compound, symmetry, case, method, remark, result
Al3Sc, Pm-3m, "slip by 1/2[1-10] on (111), between atomic planes 2.38 Å apart, under 2% compressive biaxial strain in the plane", RPBE on r²SCAN geometries, not checked against measurements, unstable SFE with both in-plane and out-of-plane relaxation 607 mJ/m²
SnO2, P42/mnm, "slip by [100] on (001), between atomic planes 1.60 Å apart", DFT (r2SCAN), not checked against measurements, "γ_usf with in-plane atomic positions held fixed and relaxation along the plane normal 4561 mJ/m²; fraction of the full slip at which the generalized stacking fault energy peaks, relaxed only along the normal 0.5; peak restoring shear stress from the GSFE curve, normal-only relaxation 32.09 GPa"
CdSe, F-43m, slip by 1/2[1-10] on (110), HSE06 on r²SCAN geometries, not checked against measurements, γ_usf with in-plane atomic positions held fixed and relaxation along the plane normal 654 mJ/m²
BAs, F-43m, "slip by 1/2[1-10] on (111), in the shuffle set, with 10×10²⁰ free electrons per cm³", PBEsol on r²SCAN geometries, not checked against measurements, γ_usf with in-plane atomic positions held fixed and relaxation along the plane normal 2527 mJ/m²
cadmium sulphide, P63mc, "1/3[1-100](0001) slip, slip between the narrowly spaced planes (glide set), biaxial in-plane strain of +2%", DFT (r2SCAN), not checked against measurements, "γ_usf with in-plane atomic positions held fixed and relaxation along the plane normal 584 mJ/m²; fraction of the full slip at which the generalized stacking fault energy peaks, relaxed only along the normal 0.5; peak restoring shear stress from the GSFE curve, normal-only relaxation 7.86 GPa; generalized stacking fault energy (GSFE) at the end of the slip path, relaxed only normal to the fault plane 21.5 mJ/m²"
germanium, Fd-3m, "1/2[1-10](111) slip, shuffle-type slip, 10×10²⁰ e⁻/cm³ of free carriers", HSE06 on r²SCAN geometries, not checked against measurements; the cell has little or no gap, γ_usf with in-plane atomic positions held fixed and relaxation along the plane normal 1188 mJ/m²
Ru, P63/mmc, slip by 1/3[-12-10] on (10-10), RPBE on r²SCAN geometries, not checked against measurements, γ_usf with in-plane atomic positions held fixed and relaxation along the plane normal 1096 mJ/m²
gallium(III) nitride, P63mc, "1/3[1-100](0001) slip, glide-set plane", DFT (r2SCAN), not checked against measurements, "γ_usf with in-plane atomic positions held fixed and relaxation along the plane normal 1913 mJ/m²; fraction of the full slip at which the generalized stacking fault energy peaks, relaxed only along the normal 0.5; peak restoring shear stress from the GSFE curve, normal-only relaxation 33.35 GPa; generalized stacking fault energy (GSFE) at the end of the slip path, relaxed only normal to the fault plane 52.4 mJ/m²"
beryllia, P63mc, "1/3[1-100](0001) slip, slip between the narrowly spaced planes (glide set), 3% out-of-plane tension, p–V-type work against that constant normal stress counted", DFT (r2SCAN), not checked against measurements, "γ_usf with in-plane atomic positions held fixed and relaxation along the plane normal 1608 mJ/m²; fraction of the full slip at which the generalized stacking fault energy peaks, relaxed only along the normal 0.5; peak restoring shear stress from the GSFE curve, normal-only relaxation 32.83 GPa; generalized stacking fault energy (GSFE) at the end of the slip path, relaxed only normal to the fault plane 62.9 mJ/m²"
osmium, P63/mmc, "1/3[-12-10](10-10) slip, 2% biaxial tensile strain in the plane", RPBE on r²SCAN geometries, not checked against measurements, γ_usf with in-plane atomic positions held fixed and relaxation along the plane normal 1555 mJ/m²
InAs, F-43m, "slip by 1/6[11-2] on (111), in the glide set, with 10×10²⁰ free holes per cm³", LDA on r²SCAN geometries, not checked against measurements, "γ_usf with in-plane atomic positions held fixed and relaxation along the plane normal 910 mJ/m²; generalized stacking fault energy (GSFE) at the end of the slip path, relaxed only normal to the fault plane 33.4 mJ/m²"
NiAl, Pm-3m, "slip by [001] on (110), under 3% compressive strain along the plane's normal, counting the work against that constant stress", LDA on r²SCAN geometries, not checked against measurements, unstable SFE with both in-plane and out-of-plane relaxation 936 mJ/m²
tungsten, Im-3m, [001](110) slip, RPBE on r²SCAN geometries, not checked against measurements, γ_usf with in-plane atomic positions held fixed and relaxation along the plane normal 3266 mJ/m²
SiC, F-43m, "slip by 1/2[1-10] on (111), in the shuffle set, under 3% compressive strain along the plane's normal, counting the work against that constant stress", DFT (r2SCAN), not checked against measurements, "γ_usf with in-plane atomic positions held fixed and relaxation along the plane normal 4310 mJ/m²; fraction of the full slip at which the generalized stacking fault energy peaks, relaxed only along the normal 0.5; peak restoring shear stress from the GSFE curve, normal-only relaxation 45.74 GPa"
lead(II) telluride, Fm-3m, 1/2[1-10](110) slip, DFT (r2SCAN), "not checked against measurements; the crystal is soft or unstable, so it depends on the cell's height", "γ_usf with in-plane atomic positions held fixed and relaxation along the plane normal 319 mJ/m²; fraction of the full slip at which the generalized stacking fault energy peaks, relaxed only along the normal 0.5; peak restoring shear stress from the GSFE curve, normal-only relaxation 3.02 GPa"
gallium(III) phosphide, F-43m, "1/2[1-10](111) slip, shuffle set, p = 10×10²⁰ cm⁻³", DFT (r2SCAN), not checked against measurements, "unstable SFE with both in-plane and out-of-plane relaxation 1424 mJ/m²; fractional slip displacement at the energy maximum, with lateral as well as normal relaxation 0.5"